Calculated properties

- bare Ru(0001) surface versus a methylated amorphous SiO2 surface used to model SiOCH, with 2.8 Si-CH3 and 1.4 OH per nm², initial uptake of bis(ethylcyclopentadienyl)ruthenium after the inhibitor 1-hexyne (100 Pa; a full layer wherever it stays), precursor at 10 Pa: transition-state theory on r²SCAN+rVV10 (no better than guessing on published processes) (remark: this method missed its lab check on sticking probabilities; first steps on ideal surfaces, not a film's selectivity; one patch of a glass that a learned potential made; the limits are for a further step that takes 1 s or no time; the slab may have a lower form; this approach missed its lab check on selectivity; uptake on Ru(0001) is rough; uptake on SiOCH may be too high) lower limit of log10 of the uptake rate on Ru(0001) over that on SiOCH (150 °C) -43.7, upper limit of log10 of the uptake rate on Ru(0001) over that on SiOCH (150 °C) -39.8